Computed values

Within GGA-PBEsol, O-deficient t-Hf0.5Zr0.5O2 (P42/nmc) with 1.56% of O sites vacant and uncompensated (zero external stress, random alloy modelled by one Hf16Zr16O63 SQS) (remark: not checked against measurements) is found to have a shortest cell edge in the pseudocubic setting of 5.055 angstrom, a length of the middle pseudocubic axis of 5.055 angstrom and a largest pseudocubic lattice parameter of 5.168 angstrom.
Within r2SCAN+rVV10, monoclinic (P21/c) Hf0.5Zr0.5O2 with Ce on 6.25% of the cation sites (clamped to the polar phase's (001) plane at -3% biaxial strain, in its own lowest orientation, one quasi-random Hf15Zr15Ce2O64 cell) (remark: not checked against measurements) is found to have a shortest cell edge in the pseudocubic setting of 4.915 angstrom, a length of the middle pseudocubic axis of 5.112 angstrom and a largest pseudocubic lattice parameter of 5.420 angstrom.
Within LDA, Co-substituted Pbca HfO2 (antipolar orthorhombic), Co/(all cations) = 6.25%, compensating O vacancy site fraction = 3.12% (zero external stress, random alloy modelled by one Hf30Co2O62 SQS) (remark: not checked against measurements) is found to have a shortest cell edge in the pseudocubic setting of 4.936 angstrom, a length of the middle pseudocubic axis of 5.016 angstrom and a largest pseudocubic lattice parameter of 5.163 angstrom.
Within r²SCAN, Hf0.5Zr0.5O2 in the tetragonal P42/nmc structure with Ba replacing 3.12% of the cations, charge-balanced by vacancies on 1.56% of the O sites (in-plane cell vectors of the polar phase's (111) plane scaled by +2% biaxial strain, own orientation of lowest energy, one special quasi-random Zr16Hf15BaO63 cell) (remark: not checked against measurements; the tetragonal cell is distorted, and is tetragonal only on average) is found to have a shortest cell edge in the pseudocubic setting of 5.150 angstrom, a length of the middle pseudocubic axis of 5.178 angstrom and a largest pseudocubic lattice parameter of 5.212 angstrom.
Within r2SCAN+rVV10, monoclinic Hf0.5Zr0.5O2, space group P21/c, with Ti substituted on 6.25% of the cation sublattice (in-plane cell vectors of the polar phase's (001) plane scaled by +1% biaxial strain, own orientation of lowest energy, one special quasi-random Hf15Zr15Ti2O64 cell) (remark: not checked against measurements) is found to have a shortest cell edge in the pseudocubic setting of 5.069 angstrom, a length of the middle pseudocubic axis of 5.204 angstrom and a largest pseudocubic lattice parameter of 5.295 angstrom.
Within r²SCAN, N-doped antipolar Pbca Hf0.5Zr0.5O2 (3.12% of anion sites) with charge-compensating vacancies on 1.56% of the O sites (zero external stress, random alloy modelled by one Hf16Zr16O61N2 SQS) (remark: not checked against measurements) is found to have a shortest cell edge in the pseudocubic setting of 5.033 angstrom, a length of the middle pseudocubic axis of 5.099 angstrom and a largest pseudocubic lattice parameter of 5.247 angstrom.
Within GGA-PBEsol, Ca-substituted m-phase Hf0.5Zr0.5O2 (P21/c) with a Ca cation fraction of 3.12% and a compensating O-vacancy fraction of 1.56% (in-plane cell vectors of the polar phase's (111) plane scaled by 0% biaxial strain, own orientation of lowest energy, one special quasi-random Zr16Hf15CaO63 cell) (remark: not checked against measurements; the monoclinic phase is strongly distorted) is found to have a shortest cell edge in the pseudocubic setting of 5.073 angstrom, a length of the middle pseudocubic axis of 5.173 angstrom and a largest pseudocubic lattice parameter of 5.394 angstrom.
Within GGA-PBEsol, HfO2 in the tetragonal P42/nmc phase with 12.5% indium and 12.5% tantalum substitution on the cation sublattice (zero external stress, random alloy modelled by one Hf24In4Ta4O64 SQS) (remark: not checked against measurements; the tetragonal cell is distorted, and is tetragonal only on average) is found to have a shortest cell edge in the pseudocubic setting of 5.058 angstrom, a length of the middle pseudocubic axis of 5.060 angstrom and a largest pseudocubic lattice parameter of 5.232 angstrom.
Within GGA-PBEsol, ZrO2 in the tetragonal P42/nmc phase with 3.12% magnesium and 6.25% niobium substitution on the cation sublattice (zero external stress, random alloy modelled by one Zr29Nb2MgO64 SQS) (remark: not checked against measurements) is found to have a shortest cell edge in the pseudocubic setting of 5.061 angstrom, a length of the middle pseudocubic axis of 5.061 angstrom and a largest pseudocubic lattice parameter of 5.177 angstrom.
Within LDA, Al-substituted Pbca HfO2 (antipolar orthorhombic), Al/(all cations) = 6.25%, compensating O vacancy site fraction = 1.56% (in-plane cell vectors of the polar phase's (111) plane scaled by +3% biaxial strain, own orientation of lowest energy, one special quasi-random Hf30Al2O63 cell) (remark: not checked against measurements) is found to have a shortest cell edge in the pseudocubic setting of 5.018 angstrom, a length of the middle pseudocubic axis of 5.024 angstrom and a largest pseudocubic lattice parameter of 5.211 angstrom.
Within GGA-PBEsol, ZrO2 in the tetragonal P42/nmc structure with Sr replacing 6.25% of the cations, charge-balanced by vacancies on 3.12% of the O sites (in-plane cell vectors of the polar phase's (111) plane scaled by -2% biaxial strain, own orientation of lowest energy, one special quasi-random Zr30Sr2O62 cell) (remark: not checked against measurements; the tetragonal cell is distorted, and is tetragonal only on average) is found to have a shortest cell edge in the pseudocubic setting of 5.107 angstrom, a length of the middle pseudocubic axis of 5.111 angstrom and a largest pseudocubic lattice parameter of 5.154 angstrom.
monoclinic HfO2 (P21/c) (lattice-matched to the polar phase's (111) plane under +3% biaxial strain, in its own preferred orientation by energy) was studied in r²SCAN (remark: not checked against measurements), where its shortest cell edge in the pseudocubic setting equals 4.971 angstrom, its length of the middle pseudocubic axis equals 5.145 angstrom and its largest pseudocubic lattice parameter equals 5.329 angstrom.